Task: estimate the SevenNet-l3i5 (machine-learned potential) result for ordered SrSe0.25Te0.75 (Cmmm, orthorhombic) (constrained to the Ba4SeTe3 lattice).
Answer: lowest optical-branch frequency at the BZ center (negative for an imaginary mode) 37.04 cm^-1